DFT results

With PBE0-D3(BJ)//ωB97X-D3(BJ), we obtain for the gas-phase dissociative ionization e⁻ + HfCp2F → HfCpF⁺ + Cp + 2 e⁻ (remark: not checked against measurements) a thermochemical threshold at 0 K of 10.87 eV.
With B2GP-PLYP-D3(BJ)//ωB97X-D3(BJ), we obtain for the formation of the loosely bound complex B(NH$_{3}$)⁻ and a free Cl atom by DEA to BCl(NH$_{3}$) in the gas phase (remark: not checked against measurements) a thermochemical threshold at 0 K of 1.14 eV.
Calculations on the electron-attachment-induced fragmentation of an isolated (CuCl)2 cluster into CuCl⁻ and CuCl with ωB97M-V//ωB97X-D3(BJ) (remark: not checked against measurements) yield a thermochemical threshold at 0 K of 0.90 eV.
With r²SCAN-D4//ωB97X-D3(BJ), we obtain for the AlCl2 + rearranged OCH2CF3⁺ + 2e⁻ channel in the electron ionization of gas-phase AlCl2(OCH2CF3) (remark: not checked against measurements) a thermochemical threshold at 0 K of 12.73 eV.
With PBE0-D3(BJ)//ωB97X-D3(BJ), we obtain for the reaction Al(CF3)Cl2(g) + e⁻ → AlCl2⁺(g) + CF3⁻(g) + e⁻ (remark: not checked against measurements) a thermochemical threshold at 0 K of 9.48 eV.
Calculations on the gas-phase dissociative ionization e⁻ + SnH(vinyl) → Sn(vinyl)⁺ + H + 2 e⁻ with CCSD(T)//ωB97X-D3(BJ) (remark: not checked against measurements) yield a thermochemical threshold at 0 K of 9.36 eV.
With ωB97M-V//ωB97X-D3(BJ), we obtain for the gas-phase dissociative ionization e⁻ + SiHFClI → SiHFI + Cl⁺ + 2 e⁻ (remark: not checked against measurements) a thermochemical threshold at 0 K of 17.79 eV.
With B2GP-PLYP-D3(BJ)//ωB97X-D3(BJ), we obtain for the gas-phase dissociative ionization e⁻ + RuMeCl2 → RuCl2⁺ + CH3 + 2 e⁻ (remark: not checked against measurements) a thermochemical threshold at 0 K of 11.54 eV.
Calculations on the gas-phase dissociative ionization e⁻ + Hacnac → CH3NHC(CH2)CHC(O)CH3 + H⁺ + 2 e⁻ (parent molecule: 4-methylamino-3-penten-2-one) with r²SCAN-D4//ωB97X-D3(BJ) yield a thermochemical threshold at 0 K of 17.27 eV.
Calculations on the gas-phase dissociative ionization e⁻ + SiMe2Br2 → SiMeBr2 + CH3⁺ + 2 e⁻ with B2GP-PLYP-D3(BJ)//ωB97X-D3(BJ) (remark: not checked against measurements) yield a thermochemical threshold at 0 K of 13.58 eV.
Calculations on the gas-phase dissociative electron attachment e⁻ + GaCl → Ga + Cl⁻ with PBE0-D3(BJ)//ωB97X-D3(BJ) (remark: not checked against measurements) yield a thermochemical threshold at 0 K of 1.21 eV.
Calculations on the process SrH(g) + e⁻ → Sr(g) + H⁺(g) + 2e⁻ with r²SCAN-D4//ωB97X-D3(BJ) (remark: not checked against measurements) yield a thermochemical threshold at 0 K of 15.62 eV.
Calculations on the GeF$_{2}$ + Cl⁻ channel of DEA to gaseous GeF$_{2}$Cl with PBE0-D3(BJ)//ωB97X-D3(BJ) (remark: not checked against measurements) yield a thermochemical threshold at 0 K of -1.78 eV.
With CCSD(T)//ωB97X-D3(BJ), we obtain for the reaction CF$_{3}$CH$_{2}$CH$_{3}$(g) + e⁻ → CH$_{3}$CHCF$_{3}$⁺(g) + H(g) + 2e⁻ (parent molecule: 1,1,1-trifluoropropane) a thermochemical threshold at 0 K of 13.15 eV.
Calculations on the gas-phase dissociative ionization e⁻ + HfMe(NMe2)2 → Hf(NMe2)2 + CH3⁺ + 2 e⁻ with ωB97M-V//ωB97X-D3(BJ) (remark: not checked against measurements) yield a thermochemical threshold at 0 K of 12.65 eV.
With PBE0-D3(BJ)//ωB97X-D3(BJ), we obtain for the gas-phase ion-pair formation e⁻ + AuBr → Au⁺ + Br⁻ + e⁻ (remark: not checked against measurements) a thermochemical threshold at 0 K of 8.62 eV.